First-principles data

[PBEsol] tetragonal polymorph of HfO₂ (P42/nmc) with tellurium replacing 12.5% of the host cations, 0 GPa, Hf₂₈Te₄O₆₄ quasirandom supercell, single configuration (remark: not checked against measurements; the tetragonal cell is distorted, and is tetragonal only on average): mean high-frequency relative permittivity = 5.36
[r²SCAN+rVV10] a free-standing (101) film of 8 cation layers cut from polar orthorhombic (Pca21) ZrO2, polar axis c, with 1 × (Cl⁻ added on the positive face and H⁺ added on the negative face) per 37 Å² cell (remark: not checked against measurements; sensitive to the arrangement of H; the k-mesh can miss a band edge): IP of the P+ surface = 7.21 eV, ionization energy of the negative polar surface = 6.06 eV, electron affinity of the positive polar surface = 3.17 eV, electron affinity of the negative polar surface = 2.03 eV, calculated energy band gap (counting any surface states) = 4.0 eV
[transition-state theory on rev-vdW-DF2//r²SCAN+rVV10] non-crystalline Al₂O₃ with 7.2 surface OH groups per square nanometer, reaction C2H5O* + H2 → EtOH + H* at a full inhibitor layer of ethanol (bound by EtOH + OH* → C2H5O* + H2O; 5.4 per nm²), lateral cell area 1.11 nm², under 10 Pa of gas (remark: r2SCAN+rVV10 missed its lab check on layers' densities and losses; one patch of a glass that a learned potential made; the loss may only thin the layer; the reference surface relaxed to a lower form; the slab has a lower form): log10 of the net rate per site in s⁻¹ at 150 °C, ignoring competing reactions = -16.0, log10 of the net rate per site in s⁻¹ at 250 °C, ignoring competing reactions = -11.7, log10 of the net rate per site in s⁻¹ at 350 °C, ignoring competing reactions = -9.2, log10 of the net rate per site in s⁻¹ at 450 °C, ignoring competing reactions = -7.6
[harmonic transition-state theory on r²SCAN+rVV10//rev-vdW-DF2] reaction Ir(cod)(Cp)* → Ir(cyclo[CCHCHCHCH])(cod)* + H* on Ir(211), cod: 1,5-cyclooctadiene (remark: the same calculation in rev-vdW-DF2 missed its lab check on barriers): log10 of the forward rate constant in s⁻¹ at 200 °C = 6.6, log10 of the forward rate constant in s⁻¹ at 300 °C = 7.8, log10 of the forward rate constant in s⁻¹ at 400 °C = 8.6, log10 of the reverse rate constant in s⁻¹ at 300 °C, per site at unit coverages = -25.2, log10 of the fraction of gas-phase collisions with the surface that lead to reaction at 300 °C = 0.0
[r2SCAN] Nb4B3C2 (space group Cmcm), r2SCAN structure, axes c < a < b: specific Sharvin conductance, (111) plane = 0.414 ×10¹⁵ S/m²
[scalar-relativistic CCSD(T)] K + In system (two neutral atoms in free space), lowest state found, classical two-body scattering using the repulsive portion of V(R), COM collision energy (remark: not checked against measurements): momentum transfer cross-section σ_mt at a collision energy of 100 eV = 4.54 Å², momentum transfer cross-section σ_mt at a collision energy of 300 eV = 2.64 Å², momentum transfer cross-section σ_mt at a collision energy of 1000 eV = 1.39 Å², momentum transfer cross-section σ_mt at a collision energy of 3000 eV = 0.685 Å²
[r²SCAN+rVV10//rev-vdW-DF2] formation of MoO(NH₂)Cl* and HCl* from MoO(HCl)(NH₂)Cl* on the Mo/N-terminated (001) facet of β-phase Mo₂N (remark: the same calculation in rev-vdW-DF2 missed its lab check): E_a from the adsorbed reactant = 0.33 eV
[HSE06 ΔSCF on r²SCAN geometries] amorphous In-Ga-Zn oxide (In:Ga:Zn = 5:1:3), In atom (with a share of the trapped electrons; neighbours O at 2.20, 2.21, 2.23 and 2.23 Å; nearest metal In at 2.99 Å; 1.8 Å from the defect) at an O vacancy (charge 0; the missing O was bonded to 4 In; nearest metals In at 1.8 Å, In at 2.2 Å, In at 2.3 Å, In at 2.5 Å and In at 3.7 Å) (remark: not checked against measurements; a learned potential made the glass): In 3d BE shift vs. mean In BE of the defect-free film = -0.55 eV